compound, symmetry, case, theory, remark, quadrupole coupling eQVzz/h of ⁹¹Zr [MHz]
monoclinic zirconium dioxide, "P2_1/c, monoclinic", "complex formed by a C dopant on an O site and H in an interstitial position, charge 0, spin 1/2, on the O site with 3 Zr at a mean 2.09 Å, about C1 symmetry, nucleus: Zr with 6 O at 2.10 to 2.24 Å, 1 C at 2.21 Å and 1 H at 2.25 Å, 2.21 Å from the atom with the most spin", DD-PBE0 on HSE06 geometries, "this charge is never the stable one; the sign means little, as η is near 1", 20.0